DFT results

ωB97M-V//ωB97X-D3(BJ) gives gaseous SnMe3Et (name: ethyltrimethyltin) (remark: not checked against measurements) a vertical IE of 9.16 eV and an adiabatic ionization energy of 8.13 eV.

r2SCAN-D4//ωB97X-D3(BJ) predicts that gaseous AlCl3(SMe2) (name: trichloro(dimethyl sulfide)aluminium) (remark: not checked against measurements) has a vertical IE of 9.92 eV, an adiabatic ionization energy (AIE) with the cation as a loose complex of fragments of 9.25 eV, an adiabatic electron affinity (optimised anion fragmented but still loosely held together) of 1.25 eV and a vertical photodetachment energy of the anion (loosely associated fragments) of 4.66 eV.

ωB97M-V//ωB97X-D3(BJ) gives gaseous Al(PH3) (name: (phosphine)aluminium) (remark: not checked against measurements) a vertical IE of 5.36 eV, an adiabatic ionization energy of 5.17 eV, a vertical electron affinity EA_v of 0.18 eV, an adiabatic electron affinity of 0.32 eV and a vertical detachment energy (VDE) of the anion of 0.44 eV.

r2SCAN-D4//ωB97X-D3(BJ) gives gaseous GeMe(NMe2) (name: (dimethylamido)(methyl)germanium) (remark: not checked against measurements) a vertical IE of 8.07 eV, an adiabatic ionization energy of 7.70 eV, an adiabatic electron affinity of 0.21 eV and a vertical detachment energy (VDE) of the anion of 0.54 eV.

ωB97M-V//ωB97X-D3(BJ) predicts that gaseous TiF4(thf) (name: tetrafluoro(tetrahydrofuran)titanium) (remark: not checked against measurements) has a vertical IE of 11.17 eV, an adiabatic ionization energy (AIE) with the cation as a loose complex of fragments of 9.75 eV, a vertical electron affinity EA_v of 0.28 eV, an adiabatic electron affinity of 1.33 eV and a vertical detachment energy (VDE) of the anion of 2.31 eV.

ωB97M-V//ωB97X-D3(BJ) gives gaseous GaMeBr (name: bromo(methyl)gallium) (remark: not checked against measurements) a vertical IE of 7.98 eV, an adiabatic ionization energy of 6.85 eV, a vertical electron affinity EA_v of 1.45 eV, an adiabatic electron affinity of 2.00 eV and a vertical detachment energy (VDE) of the anion of 2.39 eV.

ωB97M-V//ωB97X-D3(BJ) gives gaseous CF2ClI (name: chlorodifluoroiodomethane) a vertical IE of 10.17 eV and an adiabatic ionization energy of 10.03 eV.

B2GP-PLYP-D3(BJ)//ωB97X-D3(BJ) predicts that gaseous CF2Br (name: bromodifluoromethyl radical) (remark: not checked against measurements) has a vertical IE of 9.74 eV, a vertical electron affinity EA_v of 0.70 eV, an adiabatic electron affinity of 2.19 eV and a vertical detachment energy (VDE) of the anion of 3.67 eV.

B2GP-PLYP-D3(BJ)//ωB97X-D3(BJ) predicts that gaseous YMe (name: methylyttrium) (remark: not checked against measurements) has a vertical IE of 6.08 eV and an adiabatic ionization energy of 6.08 eV.

B2GP-PLYP-D3(BJ)//ωB97X-D3(BJ) predicts that gaseous AlMeF2 (name: difluoro(methyl)aluminium) has a vertical IE of 11.92 eV and an adiabatic ionization energy of 10.68 eV.

ωB97M-V//ωB97X-D3(BJ) predicts that gaseous ZrCl(OMe) (name: chloro(methoxo)zirconium) (remark: not checked against measurements; a ground state's spin is unsure; not a one-electron transition, so may not be a spectrum's first strong band) has a vertical IE of 6.68 eV.

r2SCAN-D4//ωB97X-D3(BJ) predicts that gaseous Mg(NMe2) (name: (dimethylamido)magnesium) (remark: not checked against measurements) has a vertical IE of 7.16 eV, a vertical electron affinity EA_v of 0.96 eV, an adiabatic electron affinity of 1.07 eV and a vertical detachment energy (VDE) of the anion of 1.09 eV.

PBE0-D3(BJ)//ωB97X-D3(BJ) gives gaseous Mn2(CO)10 (name: dimanganese decacarbonyl) (remark: not checked against measurements; the double hybrid and the other functionals disagree) a vertical IE of 8.22 eV, an adiabatic ionisation potential (AIP) for forming the rearranged cation of 7.87 eV, a vertical electron affinity EA_v of 0.86 eV, an adiabatic electron affinity of 1.84 eV and a vertical detachment energy (VDE) of the anion of 2.35 eV.

B2GP-PLYP-D3(BJ)//ωB97X-D3(BJ) predicts that gaseous YMe2(OH) (name: hydroxodimethylyttrium) (remark: not checked against measurements) has a vertical IE of 8.26 eV, an adiabatic ionization energy of 7.66 eV, a vertical electron affinity EA_v of 0.43 eV, an adiabatic electron affinity of 0.66 eV and a vertical detachment energy (VDE) of the anion of 0.75 eV.

r2SCAN-D4//ωB97X-D3(BJ) gives gaseous C2F5CH2OH (name: 2,2,3,3,3-pentafluoro-1-propanol) (remark: this method's mean absolute error is over its lab check's limit) a vertical IE of 10.93 eV.

r2SCAN-D4//ωB97X-D3(BJ) predicts that gaseous SiH2(PH3) (name: dihydrido(phosphine)silicon) (remark: not checked against measurements) has a vertical IE of 7.93 eV, an adiabatic ionization energy of 7.29 eV, an adiabatic electron affinity of 0.30 eV and a vertical detachment energy (VDE) of the anion of 1.05 eV.

B2GP-PLYP-D3(BJ)//ωB97X-D3(BJ) gives gaseous Nb(NH2)4 (name: tetraamidoniobium) (remark: not checked against measurements) a vertical IE of 6.19 eV and an adiabatic ionization energy of 5.56 eV.

B2GP-PLYP-D3(BJ)//ωB97X-D3(BJ) gives gaseous FeCl(CO) (name: carbonylchloroiron) (remark: not checked against measurements; spin-contaminated; an electronic state is unsure) a vertical IE of 8.58 eV.

B2GP-PLYP-D3(BJ)//ωB97X-D3(BJ) gives gaseous Hf(CF3)(OMe)3 (name: trimethoxo(trifluoromethyl)hafnium) (remark: not checked against measurements) a vertical IE of 10.12 eV and an adiabatic ionisation potential (AIP) for forming the rearranged cation of 8.78 eV.

r2SCAN-D4//ωB97X-D3(BJ) predicts that gaseous Al(NEt2)3 (name: tris(diethylamido)aluminium) (remark: this method's mean absolute error is over its lab check's limit) has a vertical IE of 6.87 eV.

r2SCAN-D4//ωB97X-D3(BJ) predicts that gaseous Hf(NEtMe) (name: (ethylmethylamido)hafnium) (remark: not checked against measurements) has a vertical IE of 5.91 eV and an adiabatic ionization energy of 5.79 eV.

r2SCAN-D4//ωB97X-D3(BJ) predicts that gaseous SiCl3(NMe2) (name: trichloro(dimethylamino)silane) (remark: not checked against measurements) has a vertical IE of 8.86 eV, an adiabatic ionization energy of 8.28 eV, an adiabatic electron affinity of 0.39 eV and a vertical detachment energy (VDE) of the anion of 2.40 eV.

ωB97M-V//ωB97X-D3(BJ) gives gaseous TiCl2(NMe2) (name: dichloro(dimethylamido)titanium) (remark: not checked against measurements; unsure, as CCSD(T) disagrees) a vertical IE of 7.96 eV.

ωB97M-V//ωB97X-D3(BJ) predicts that gaseous LuH3 (name: lutetium trihydride) (remark: not checked against measurements) has a vertical IE of 9.74 eV, an adiabatic ionisation potential (AIP) for forming the rearranged cation of 7.73 eV, a vertical electron affinity EA_v of 0.31 eV, an adiabatic electron affinity of 0.69 eV and a vertical detachment energy (VDE) of the anion of 0.87 eV.

B2GP-PLYP-D3(BJ)//ωB97X-D3(BJ) gives gaseous ZrCl(OMe)3 (name: chlorotrimethoxozirconium) (remark: not checked against measurements) a vertical IE of 9.97 eV and an adiabatic ionization energy of 9.52 eV.

r2SCAN-D4//ωB97X-D3(BJ) gives gaseous ScCl2(OMe) (name: dichloro(methoxo)scandium) (remark: not checked against measurements) a vertical IE of 10.04 eV, an adiabatic ionization energy of 9.77 eV, a vertical electron affinity EA_v of 1.03 eV, an adiabatic electron affinity of 1.25 eV and a vertical detachment energy (VDE) of the anion of 1.45 eV.

PBE0-D3(BJ)//ωB97X-D3(BJ) gives gaseous pyrazole a vertical IE of 9.44 eV and an adiabatic ionization energy of 9.17 eV.

CCSD(T)//ωB97X-D3(BJ) predicts that gaseous ZrCp(NH2) (name: amido(cyclopentadienyl)zirconium) (remark: not checked against measurements) has a vertical IE of 5.83 eV, an adiabatic ionization energy of 5.80 eV and a vertical electron affinity EA_v of 0.25 eV.

PBE0-D3(BJ)//ωB97X-D3(BJ) predicts that gaseous InH3(NMe3) (name: trihydrido(trimethylamine)indium) (remark: not checked against measurements) has a vertical IE of 9.25 eV and an adiabatic ionization energy (AIE) with the cation as a loose complex of fragments of 8.36 eV.

B2GP-PLYP-D3(BJ)//ωB97X-D3(BJ) predicts that gaseous GaBr3(SMe2) (name: tribromo(dimethyl sulfide)gallium) (remark: not checked against measurements) has a vertical IE of 10.04 eV, an adiabatic ionization energy of 9.28 eV, an adiabatic electron affinity (optimised anion fragmented but still loosely held together) of 1.06 eV and a vertical photodetachment energy of the anion (loosely associated fragments) of 3.32 eV.

PBE0-D3(BJ)//ωB97X-D3(BJ) gives gaseous Sn(dmamp)2 (name: bis(1-dimethylamino-2-methyl-2-propoxo)tin) (remark: not checked against measurements) a vertical IE of 6.92 eV and an adiabatic ionization energy of 6.53 eV.

B2GP-PLYP-D3(BJ)//ωB97X-D3(BJ) gives gaseous ClF4 (name: chlorine tetrafluoride) (remark: not checked against measurements) a vertical IE of 12.75 eV, an adiabatic ionization energy of 11.17 eV, a vertical electron affinity EA_v of 3.96 eV, an adiabatic electron affinity of 5.54 eV and a vertical detachment energy (VDE) of the anion of 6.62 eV.